Calculated properties

* cubic yttria, V_O center, charge -1, spin 1/2, about C1 symmetry, nucleus: Y with 5 O at 2.28 to 2.30 Å, 4.0 Å from the atom with the most spin: hybrid DFT (HSE06) (remark: hardly checked against measurements for such a metal; the orbital term is left out, and may be large; the isotropic part lacks core polarization) isotropic part of the ⁸⁹Y hyperfine tensor -50.1 MHz, A_dip(⁸⁹Y) (A∥ = A_iso + 2A_dip) -2.53 MHz